First-principles data

We ran r2SCAN on HSE06 geometries on Pd on Al's site in wurtzite AlN [P63mc] (charge -2, spin 1/2, about Cs symmetry, nucleus: N with 3 Al at 1.82 Å and 1 Pd at 2.15 Å, 2.15 Å from the atom with the most spin) and found that its quadrupole coupling eQVzz/h of ¹⁴N is 1.63 MHz and its net spin on the atom (in its Voronoi cell) is 0.126 electrons.